## an adatom of F on the S face on free-standing monolayer WSSe (Janus 2H)
r2SCAN+rVV10 + SOC results
remark: such values missed their lab check
transition level above valence band (+1/0): 0.28 eV
transition level below conduction band (+1/0): 1.29 eV
transition level relative to the vacuum level (+1/0): -5.14 eV
transition level above valence band (0/-1): 0.90 eV
transition level below conduction band (0/-1): 0.68 eV
transition level relative to the vacuum level (0/-1): -4.53 eV

## hexagonal molybdenum(IV) telluride, gold substituting for molybdenum
r2SCAN+rVV10 with HSE06 band edges results
remark: spin-orbit coupling matters here, and is left out; less sure for a partly filled d or f shell
transition level above valence band (+1/0): 0.43 eV
transition level below conduction band (+1/0): 0.76 eV
transition level above valence band (0/-1): 0.73 eV
transition level below conduction band (0/-1): 0.46 eV

## wurtzite aluminium nitride, defect pair of zinc substituting for aluminum and a vacant aluminum site, net spin 3 μB at charge +1 and 2 μB at charge 0
DD-r2SCAN results
remark: the same atoms are lower as another defect; the spin is unsure; may be a broken-symmetry spin state
transition level above valence band (+1/0): 1.02 eV
transition level below conduction band (+1/0): 5.62 eV

## rhombohedral lanthanum aluminium oxide, bismuth substituting for aluminum, net spin 1 μB at charge +1 and 0 μB at charge 0
HISS results
remark: one charge is never the lowest (negative U); this method missed its lab check
transition level above valence band (+1/0): 3.43 eV
transition level below conduction band (+1/0): 2.73 eV

## cubic scandium sesquioxide (space group Ia$\bar{3}$, #206), defect pair of fluorine substituting for oxygen and zirconium substituting for scandium, in its lowest form at each charge
r2SCAN results
remark: one charge would lose its carrier to a band; not checked against measurements
transition level above valence band (0/-1): 4.60 eV
pressure coefficient of the transition level's height above the valence band (0/-1): 16 meV/GPa
pressure coefficient of the transition level's depth below the conduction band (0/-1): -8 meV/GPa

## luzonite Ga$_3$AlAs$_4$, silicon substituting for aluminum, an ordered alloy
HSE06 + a hydrogenic model with r2SCAN's band mass results
remark: this method missed its lab check
transition level above valence band (+1/0): 1.67 eV
transition level below conduction band (+1/0): 0.00 eV

## an extra Sc atom in amorphous Si2N2O, mean over cells' lowest sites
PBEsol on r2SCAN geometries results
remark: not checked against measurements; a learned potential made the glass; the guest binds to a flaw of the glass in some cells
transition level above valence band (+3/+1): 0.40 eV

## zirconium(IV) silicate (space group I4$_1$/amd, #141), carbon substituting for zirconium
DD-RSH-CAM results
transition level above valence band (+1/0): 2.25 eV
transition level below conduction band (+1/0): 5.75 eV
transition level above valence band (0/-1): 5.05 eV
transition level below conduction band (0/-1): 2.95 eV
transition level above valence band (-1/-2): 5.65 eV
transition level below conduction band (-1/-2): 2.35 eV

## β-gallium sesquioxide, defect pair of hafnium substituting for gallium and a vacant gallium site, on the Ga site with 4 O neighbours at a mean 1.84 Å and the Ga site with 4 O neighbours at a mean 1.84 Å, net spin 2 μB at charge +2 and 1 μB at charge +1
HISS results
remark: one charge is never the lowest (negative U); the pair isn't bound at some charges; this method missed its lab check
transition level above valence band (+2/+1): 1.82 eV
transition level below conduction band (+2/+1): 3.57 eV

## monoclinic HfO2 (space group P21/c), Si on Hf's site next to a vacancy of O, on the O site with 3 Hf neighbours at a mean 2.08 Å, net spin 0 μB at charge +2 and 1 μB at charge +1
r2SCAN results
remark: one charge is never the lowest (negative U); this method missed its lab check
transition level above valence band (+2/+1): 3.45 eV
transition level below conduction band (+2/+1): 1.13 eV

## interstitial Fe solute atom in hydrogen-containing amorphous silicon nitride (SiN:H, 20% H), mean over cells' lowest sites
HSE06 on r2SCAN geometries results
remark: not checked against measurements; the glass is a bond-switching model; this method may prefer other sites; the guest binds to a flaw of the glass in some cells
transition level above valence band (0/-1): 3.64 eV

## stibnite diantimony trisulfide (space group Pnma, #62), interstitial argon
r2SCAN+rVV10 with HSE06 band edges results
remark: the carriers may be the host's own; a lower state may be missing; the guest may have taken a host atom's site; a charge may not be stable
transition level above valence band (+2/0): 0.72 eV
transition level below conduction band (+2/0): 1.11 eV

## interstitial rhenium within the layer of free-standing single-layer 2H-WSe$_2$
dielectric-dependent range-separated hybrid r2SCAN results
remark: the same atoms are lower as another defect; its charges may be different centres; such values missed their lab check
transition level above valence band (+1/0): 0.98 eV
transition level below conduction band (+1/0): 1.59 eV
transition level relative to the vacuum level (+1/0): -4.78 eV
transition level above valence band (0/-1): 1.52 eV
transition level below conduction band (0/-1): 1.06 eV
transition level relative to the vacuum level (0/-1): -4.25 eV

## HfZrO4 (space group Cmmm), Pd on Zr's site
r2SCAN with HSE06 band edges results
remark: less sure for a partly filled d or f shell; a charge may not be stable; the host's gap may be too narrow
transition level above valence band (0/-1): 2.41 eV
transition level below conduction band (0/-1): 2.89 eV
transition level above valence band (-1/-2): 2.62 eV
transition level below conduction band (-1/-2): 2.68 eV
transition level above valence band (-2/-3): 4.17 eV
transition level below conduction band (-2/-3): 1.12 eV

## InAl$_7$N$_8$ (space group Cm, #8), lead substituting for aluminum, an ordered alloy, on the 2a site with 4 N neighbours at a mean 1.91 Å
r2SCAN with HSE06 band edges results
remark: spin-orbit coupling matters here, and is left out; the host's gap may be too narrow; this method missed its lab check
transition level above valence band (+1/0): 2.95 eV
transition level below conduction band (+1/0): 1.58 eV
transition level above valence band (0/-1): 3.29 eV
transition level below conduction band (0/-1): 1.24 eV

## lone Al adatom on free-standing phosphorene-like (puckered) monolayer GeS
HSE06 results
remark: the same atoms are lower as another defect; such values missed their lab check
transition level above valence band (+1/0): 1.55 eV
transition level below conduction band (+1/0): 0.91 eV
transition level relative to the vacuum level (+1/0): -4.04 eV
transition level above valence band (0/-1): 1.64 eV
transition level below conduction band (0/-1): 0.82 eV
transition level relative to the vacuum level (0/-1): -3.96 eV

## elemental silicon-I, defect pair of a zinc substitutional and interstitial sodium, net spin 1 μB at charge 0 and 0 μB at charge -1
r2SCAN results
remark: less sure for a partly filled level; depends on the cell's size; this method missed its lab check
transition level above valence band (0/-1): 0.15 eV
transition level below conduction band (0/-1): 0.62 eV

## YAG (yttrium aluminium garnet), rhodium substituting for aluminum, on the 16a site with 6 O neighbours at a mean 1.92 Å
HSE06 results
remark: less sure for a partly filled d or f shell; the host's gap may be too narrow
transition level above valence band (-1/-2): 5.50 eV
transition level below conduction band (-1/-2): 0.78 eV

## GaAl$_3$P$_4$ (space group P$\bar{4}$3m, #215), interstitial gold, an ordered alloy
DD-RSH-CAM results
remark: a lower state may be missing; spin-orbit coupling matters here, and is left out; less sure for a partly filled d or f shell; this method missed its lab check
transition level above valence band (+1/-1): 1.84 eV
transition level below conduction band (+1/-1): 0.62 eV

## CuAu-ordered GaAlAs2 (space group P-4m2), Re on Al's site, an ordered alloy
r2SCAN with HSE06 band edges results
remark: spin-orbit coupling matters here, and is left out; less sure for a partly filled d or f shell
transition level above valence band (+1/0): 0.59 eV
transition level below conduction band (+1/0): 1.26 eV

## sinoite (disilicon dinitride oxide), antimony substituting for silicon, net spin 0 μB at charge -1 and 1 μB at charge -2
DD-r2SCAN results
remark: one charge is never the lowest (negative U); the same atoms are lower as another defect
transition level above valence band (-1/-2): 6.80 eV
transition level below conduction band (-1/-2): 1.25 eV

## 4H-SiC (space group P63mc), As on Si's site next to P on Si's site, in its lowest form at each charge
DD-r2SCAN results
remark: the pair may not be bound; its two charges lie on unlike sites or axes; not checked against measurements
transition level above valence band (+2/0): 2.98 eV
pressure coefficient of the transition level's height above the valence band (+2/0): 19 meV/GPa
pressure coefficient of the transition level's depth below the conduction band (+2/0): -16 meV/GPa

## bixbyite diindium trioxide, defect pair of zinc substituting for indium and a vacant indium site, on the In site with 6 O neighbours at a mean 2.18 Å and the In site with 6 O neighbours at a mean 2.19 Å, net spin 0 μB at charge -2 and 1 μB at charge -3, in a metastable form at charge -2
HSE06 results
remark: one charge is never the lowest (negative U); the pair isn't bound at some charges
transition level above valence band (-2/-3): 2.39 eV
transition level below conduction band (-2/-3): 0.22 eV

## alpha-quartz germanium(IV) oxide (space group P3$_1$21, #152), fluorine substituting for oxygen, net spin 0 μB at charge +1 and 1 μB at charge 0
r2SCAN results
remark: one charge is never the lowest (negative U); this method missed its lab check
transition level above valence band (+1/0): 3.69 eV
transition level below conduction band (+1/0): 0.52 eV

## Zn2SnO4 (space group P4122), Ba on Zn's site, on the 4c site with 4 O neighbours at a mean 1.99 Å
r2SCAN with HSE06 band edges + a polaron self-interaction correction results
remark: may be too deep; the host's gap may be too narrow
transition level above valence band (+1/0): 0.63 eV
transition level below conduction band (+1/0): 2.64 eV

## GaAlSb$_2$ (space group P$\bar{4}$m2, #115), manganese substituting for aluminum, an ordered alloy
HSE06 results
remark: spin-orbit coupling matters here, and is left out; may be too deep; less sure for a partly filled d or f shell; this method missed its lab check
transition level above valence band (0/-1): 0.13 eV
transition level below conduction band (0/-1): 0.96 eV

## InAlP$_2$ (space group P$\bar{4}$m2, #115), rhodium substituting for indium
G0W0 from r2SCAN + r2SCAN relaxation energies results
remark: less sure for a partly filled d or f shell; a charge may not be stable; not converged with the cell's size; not checked against measurements
transition level above valence band (+2/+1): 0.15 eV

## rhombohedral barium metatitanate, nickel substituting for barium
HSE06 results
remark: less sure for a partly filled d or f shell; the host's gap is unsure; this method missed its lab check
transition level above valence band (+2/+1): 0.42 eV
transition level below conduction band (+2/+1): 3.74 eV
transition level above valence band (+1/0): 1.41 eV
transition level below conduction band (+1/0): 2.75 eV
transition level above valence band (0/-1): 3.24 eV
transition level below conduction band (0/-1): 0.92 eV

## BiSbTe3 (space group P2/m), interstitial As, an ordered alloy
HSE06 results
remark: an unsure finite-size correction; a lower state may be missing; spin-orbit coupling matters here, and is left out; this method missed its lab check
transition level above valence band (+3/-1): 0.34 eV
transition level below conduction band (+3/-1): 0.30 eV

## wurtzite GaN (space group P63mc), Li on Ga's site next to interstitial F, net spin 0 μB at charge +1 and 1 μB at charge 0
HSE06 results
remark: the same atoms are lower as another defect; the spin is unsure; may be a broken-symmetry spin state
transition level above valence band (+1/0): 0.39 eV
transition level below conduction band (+1/0): 2.82 eV

## rutile tin(IV) oxide, defect pair of gallium substituting for tin and niobium substituting for tin, in its lowest form at each charge
DD-r2SCAN results
remark: not checked against measurements
transition level above valence band (+1/0): 0.96 eV
pressure coefficient of the transition level's height above the valence band (+1/0): -8 meV/GPa
pressure coefficient of the transition level's depth below the conduction band (+1/0): 62 meV/GPa

## zeta-diniobium pentoxide, cerium substituting for niobium
r2SCAN with HSE06 band edges results
remark: less sure for a partly filled d or f shell; the host's gap is unsure; not checked against measurements
transition level above valence band (+3/+2): 1.25 eV
transition level below conduction band (+3/+2): 2.81 eV
transition level above valence band (+2/-1): 1.30 eV
transition level below conduction band (+2/-1): 2.76 eV
transition level above valence band (-1/-2): 3.61 eV
transition level below conduction band (-1/-2): 0.45 eV